With optB88-vdW//rev-vdW-DF2, we obtain for the reaction Ru(Cp)* + O* → Ru* + cyclo[CH(O)CHCHCHCH]* on Ru(0001) (remark: this method puts whole depositions too far uphill) a reaction energy (each species adsorbed separately) of 1.54 eV.
Calculations on the reaction Al(iBu)3 → C12H26Al* + H* (by C-H scission; Al(iBu)3 = triisobutylaluminium) on clean Mo(110) (1.54 nm² surface unit cell) with optB88-vdW//r2SCAN+rVV10 (remark: not checked against measurements) yield a reaction energy (from the separated reactants to the adsorbed products, with the surface annealed) of -2.85 eV.
With optB88-vdW//rev-vdW-DF2, we obtain for formation of TiBr₃* and C₂H₆* from Ti(C₂H₅)Br₃* and H* on Al-terminated γ-TiAl(110) (remark: this method puts whole depositions too far uphill) a reaction energy (each species adsorbed separately) of 0.10 eV.
Calculations on the reaction Ti(CH3CH(CH3)O)N* → Ti(CH3CH(CH3)O)* + N* on N/Ti-terminated TiN(100) with optB88-vdW//rev-vdW-DF2 (remark: this method puts whole depositions too far uphill) yield a reaction energy (each species adsorbed separately) of 3.01 eV.
With r2SCAN+rVV10//rev-vdW-DF2, we obtain for H₂(a) + Cl(a) → HCl(a) + H(a) on W(110) (remark: not checked against measurements) a reaction energy (each species adsorbed separately) of 1.43 eV.
Calculations on the reaction SiClN(CH3)2* → N(CH3)2* + SiCl* on Ru/Si-terminated CsCl-type RuSi(110) with rev-vdW-DF2 (remark: not checked against measurements) yield a reaction energy (each species adsorbed separately) of 0.92 eV.
With optB88-vdW//rev-vdW-DF2, we obtain for SiH₂F₂(ads) → SiH₂F(ads) + F(ads) on Si-terminated IrSi(011) (axes b < a < c) (remark: not checked against measurements) a reaction energy (each species adsorbed separately) of -1.35 eV.
With RPBE//rev-vdW-DF2, we obtain for the reaction Co(CH2CHCH)(CO)3* → Co(CO)3* + CH2CHCH* on Co(0001) (remark: this method puts whole depositions too far uphill; a ligand is bound by another atom than usual) a reaction energy (each species adsorbed separately) of -0.16 eV.
With rev-vdW-DF2, we obtain for the reaction Mo(NH)(PF3)* → Mo(NH)* + PF3* on Mo/N-terminated β-Mo2N(001) (remark: this method puts whole depositions too far uphill; the program warned about an electronic state) a reaction energy (each species adsorbed separately) of 0.49 eV.
Calculations on the reaction tmeda* → CH3N(CH2)CH2CH2N(CH3)CH3* + H* on Al/Co-terminated CoAl(110) (tmeda: tetramethylethylenediamine) with optB88-vdW//rev-vdW-DF2 (remark: not checked against measurements) yield a reaction energy (each species adsorbed separately) of -0.19 eV.
Calculations on *Ir(CH₂CHCH₂)₃ + *O → *Ir(CH₂CHCH₂)₂ + *CH₂CH(CH₂)O on Ir(111) with rev-vdW-DF2 (remark: this method puts whole depositions too far uphill) yield a reaction energy (each species adsorbed separately) of -2.77 eV.
Calculations on the etch step (*Si)SiF3 + F(g) → *Si• + SiF4(g) (F• breaking the last Si-Si back bond; once the site has reacted with 2 F2) on Si₀.₅Ge₀.₅(100)-(2×1) slab with every dimer atom bonded to a single F (initial bond lengths of one Si at the site: Si–F 1.56, 1.59 and 1.60 Å, Si–Si 2.34 Å, 1.22 nm² surface cell) with HSE06-D3(BJ)//r2SCAN+rVV10 (remark: not checked against measurements; its electronic state is in doubt; one random arrangement of the alloy) yield a reaction energy (from the separated reactants to the adsorbed products, before desorption) of -4.55 eV and a desorption energy of the gaseous product of 0.49 eV.
Calculations on the reaction Si-F + H2 → Si-H + HF of one molecule with one Si-F bond in fluorosilicate glass (SiOF) with 7% F (modelled as Si36F8O68) (at one 1.59 Å bond picked as typical, with the attacked Si bonded to 1 F and 3 O, and the leaving F to 1 Si) with r2SCAN+rVV10 (remark: this method missed its lab check on reaction energies; the glass is a bond-switching model) yield a reaction energy (from the free gas and the empty glass, with the by-product removed to the gas, negative if favourable) of 1.51 eV.
With HSE06-D3(BJ)//r2SCAN+rVV10, we obtain for the reaction O-H* + Ru(tmm)(CO)3 → O-Ru(CO)3(tmm·H)* (Ru(tmm)(CO)3 = tricarbonyl(trimethylenemethane)ruthenium) at a full inhibitor layer of trimethoxy(propyl)silane (bound by Si(nPr)(OMe)3 + H* → SiC5H13O2* + CH4O; 2.8 per nm²), less one molecule per cell, on amorphous SiO₂ surface with an OH density of 4.1 nm⁻² (1.45 nm² surface unit cell) (remark: not checked against measurements; one patch of a glass that a learned potential made; the slab has a lower form) a reaction energy (from the separated reactants to the adsorbed products) of -0.22 eV.
Calculations on the reaction F* + Hf(NMe2)4 → NMe2* + HfF(NMe2)3 (Hf(NMe2)4 = tetrakis(dimethylamido)hafnium) on amorphous Si₃N₄ with 4.3 × 10¹⁴ F/cm² and 4.3 × 10¹⁴ NH/cm² (1.16 nm² surface unit cell) with ωB97M-V//r2SCAN+rVV10 (remark: not checked against measurements; its edge-sharing tetrahedra may be unusually reactive; one patch of a glass that a learned potential made; the slab has a lower form) yield a reaction energy (from the separated reactants to the separated products) of -0.51 eV.
With r2SCAN+rVV10//rev-vdW-DF2, we obtain for the reaction Al(C2H5)3Cl* + Ti(N(CH3)2)2Cl* → Ti(N(CH3)2)2(C2H5)Cl* + Al(C2H5)2Cl* on Al-terminated Al3Ti(110) (remark: this method puts whole depositions too far uphill) a reaction energy (each species adsorbed separately) of -0.21 eV.
With rev-vdW-DF2//r2SCAN+rVV10, we obtain for the etch step (*Si)3SiF + F2(g) → (*Si)2SiF2 + *SiF (F2 breaking the Si-Si back bond) on Si(111) with one F on each top Si atom (surface unit cell of 1.15 nm²) (remark: not checked against measurements) a reaction energy (from the separated reactants to the product) of -6.41 eV.
With r2SCAN+rVV10//rev-vdW-DF2, we obtain for the reaction Ta(N(CH3)2)(NH2)* + H* → Ta(NH2)* + HN(CH3)2* on N-terminated ε-TaN(10-11) (remark: this method puts whole depositions too far uphill) a reaction energy (each species adsorbed separately) of 1.07 eV.
With optB88-vdW//rev-vdW-DF2, we obtain for the reaction SiF2CH3* → CH3* + SiF2* on Si-terminated CoSi2(111) (remark: not checked against measurements) a reaction energy (each species adsorbed separately) of 0.25 eV.
With RPBE//rev-vdW-DF2, we obtain for the bond scission of adsorbed CH₃CH(CH₃)NH₂ that gives CH₃C(CH₃)NH₂* and H* on rhodium (111) (remark: not checked against measurements) a reaction energy (each species adsorbed separately) of 0.31 eV.
Calculations on the elementary step SiH₂I* → SiH₂* + I* at the Ni/Si-terminated (111) surface of NiSi with r2SCAN+rVV10//rev-vdW-DF2 (remark: not checked against measurements) yield a reaction energy (each species adsorbed separately) of -0.65 eV.
Calculations on the reaction CH3CO* → CH3* + CO* on Ni(111) with RPBE//rev-vdW-DF2 (remark: not checked against measurements) yield a reaction energy (each species adsorbed separately) of -0.62 eV.
Calculations on the surface reaction SiH₃SiH₂* → SiH₃* + SiH₂* on the Si termination of TiSi(210) indexed with b < c < a with RPBE//rev-vdW-DF2 (remark: not checked against measurements) yield a reaction energy (each species adsorbed separately) of 0.33 eV.
With rev-vdW-DF2//r2SCAN+rVV10, we obtain for the reaction [C6H6N]* + Hf(MeCp)2Me(OMe) → Me* + [C6H6N]Hf(MeCp)2(OMe) (Hf(MeCp)2Me(OMe) = methoxo(methyl)bis(methylcyclopentadienyl)hafnium) at a full inhibitor layer of aniline (bound by aniline → C6H6N* + ½ H2; 5.4 per nm²), less one molecule per cell, on bare Cu(111) (1.48 nm² cell) (remark: not checked against measurements; a surface atom is drawn up, over an unknown barrier; the separated products may be too high) a reaction energy (from the separated reactants to the separated products) of 1.51 eV.
Calculations on the reaction SiH2(g) → SiH2* (addition to dangling bonds; one Si atom bonds to the bare site) at a bare Si atom on otherwise H-saturated 4H-SiC(0001) (Si-H at a neighbouring site, 0.98 nm² periodic surface cell) with ωB97M-V//r2SCAN+rVV10 (remark: not checked against measurements; a structure isn't fully relaxed) yield a reaction energy (from the separated reactants to the product) of -2.59 eV.
With RPBE//rev-vdW-DF2, we obtain for CH₃CH₂CH₂(ads) → CH₃CHCH₂(ads) + H(ads) on Si-terminated PtSi(011) (axes b < a < c) (remark: not checked against measurements) a reaction energy (each species adsorbed separately) of -0.08 eV.
Calculations on the etch step CF4(g) → CF3 (on 1 Ir and 1 O) + F (on 1 Ir) (CF4 breaking its C-F bond) on (110)-oriented IrO₂ with a clean surface (surface unit cell of 1.20 nm²) with RPBE//r2SCAN+rVV10 (remark: not checked against measurements; its electronic state is in doubt) yield a reaction energy (from the separated reactants to the product) of -0.97 eV.
Calculations on the reaction Si-H + H2O → Si-OH + H2 of one molecule with one Si-H bond in amorphous hydrogenated silicon carbide (a-SiC:H) containing 42 at.% hydrogen (Si₄₀C₄₄H₆₀ model) (at one typical bond of length 1.48 Å, where the Si under attack is bound to H at 1.48 Å and three C at 1.85, 1.87 and 1.89 Å, and the departing H to 1 Si) with rev-vdW-DF2 on r2SCAN+rVV10 geometries (remark: the same calculation in r2SCAN+rVV10 missed its lab check on reaction energies; the glass is a bond-switching model) yield a reaction energy (from the free gas and the empty glass, with the by-product removed to the gas, negative if favourable) of -0.79 eV.